Within r²SCAN+rVV10, the band of the O-H stretch of weakly hydrogen-bonded OH bonded to Si (the higher in wavenumber of 2 such; 2 modes per cell) at the reacting site before the step O-H* + SiH2I2 → O-SiH2I* + HI on hydroxylated (101) face of α-cristobalite SiO$_{2}$ with 4.9 OH nm⁻² present as single silanols (1.6 nm² supercell) (remark: not checked against measurements) is found to have an infrared intensity (per cell, field normal to the surface) of 8.9 km/mol.